Calculated properties

crystal & symmetry & functional & result \\
\hline
K$_2$SrCeO$_4$ & No. 10 & r2SCAN & electrons per atom (filled shells, O 2p) 5.0; band centre from the valence band top (filled shells, O 2p) -1.03 eV \\
YRh$_4$ZnIn$_2$ & No. 123 & r2SCAN & electrons per atom (filled shells, In 5s) 1.1; band centre from the Fermi level (filled shells, In 5s) -6.44 eV; electrons per atom (filled shells, In 5p) 2.1; band centre from the Fermi level (filled shells, In 5p) -3.32 eV \\
LaCo2Sn2 & P4/nmm & r2SCAN & electrons per atom (filled shells, Sn 5s) 1.4; band centre from the Fermi level (filled shells, Sn 5s) -7.71 eV; electrons per atom (filled shells, Sn 5p) 3.0; band centre from the Fermi level (filled shells, Sn 5p) -2.82 eV \\
Ba$_2$PuAmO$_6$ & No. 71 & r2SCAN+U & electrons per atom (filled shells, Ba 5p) 5.9; band centre from the valence band top (filled shells, Ba 5p) -13.12 eV; electrons per atom (filled shells, Pu 6d) 1.5; band centre from the valence band top (filled shells, Pu 6d) -4.19 eV; electrons per atom (filled shells, Pu 5f) 4.8; band centre from the valence band top (filled shells, Pu 5f) -1.82 eV \\
Li$_3$LaBi$_2$ & No. 164 & r2SCAN & electrons per atom (filled shells, La 5d) 1.9; electrons per atom (filled shells, La 4f) 0.2; band centre from the valence band top (filled shells, La 4f) -1.19 eV; electrons per atom (filled shells, Bi 6s) 1.7; band centre from the valence band top (filled shells, Bi 6s) -10.48 eV; electrons per atom (filled shells, Bi 6p) 4.3 \\
Ni(SCN)$_2$ & No. 12 & r2SCAN+rVV10 & electrons per atom (filled shells, S 3p) 4.2; band centre from the valence band top (filled shells, S 3p) -3.32 eV \\
MnGaF$_5$ & No. 15 & r2SCAN+U & electrons per atom (filled shells, Mn 3d) 5.1; band centre from the valence band top (filled shells, Mn 3d) -1.65 eV; electrons per atom (filled shells, Ga 4s) 0.4; band centre from the valence band top (filled shells, Ga 4s) -7.83 eV; electrons per atom (filled shells, Ga 4p) 0.5; band centre from the valence band top (filled shells, Ga 4p) -5.62 eV \\
MnUTe$_3$ & No. 63 & r2SCAN+rVV10 & electrons per atom (filled shells, Mn 3d) 5.4; band centre from the Fermi level (filled shells, Mn 3d) -3.55 eV; electrons per atom (filled shells, U 6d) 2.4; electrons per atom (filled shells, U 5f) 3.0; band centre from the Fermi level (filled shells, U 5f) -0.71 eV; electrons per atom (filled shells, Te 5s) 1.7 \\
YBi3Cr4O12 & Pm & r2SCAN+U & electrons per atom (filled shells, Y 4d) 1.1; band centre from the valence band top (filled shells, Y 4d) -3.86 eV; electrons per atom (filled shells, Bi 6s) 1.8; band centre from the valence band top (filled shells, Bi 6s) -8.74 eV; electrons per atom (filled shells, Bi 6p) 1.3; band centre from the valence band top (filled shells, Bi 6p) -4.64 eV \\
Sc$_5$Sn$_4$ & No. 193 & r2SCAN & electrons per atom (filled shells, Sc 3d) 1.9; band centre from the Fermi level (filled shells, Sc 3d) -1.49 eV; electrons per atom (filled shells, Sn 5s) 1.4; band centre from the Fermi level (filled shells, Sn 5s) -7.50 eV; electrons per atom (filled shells, Sn 5p) 3.2; band centre from the Fermi level (filled shells, Sn 5p) -2.36 eV \\
LiPt$_2$ & No. 227 & r2SCAN & electrons per atom (filled shells, Pt 5d) 9.0; band centre from the Fermi level (filled shells, Pt 5d) -3.05 eV \\
Ba7Se5S & Cmcm & r2SCAN+rVV10 & electrons per atom (filled shells, Ba 5p) 6.0; band centre from the Fermi level (filled shells, Ba 5p) -14.69 eV; electrons per atom (filled shells, Se 4p) 5.4; band centre from the Fermi level (filled shells, Se 4p) -3.64 eV; electrons per atom (filled shells, S 3p) 5.4; band centre from the Fermi level (filled shells, S 3p) -3.89 eV \\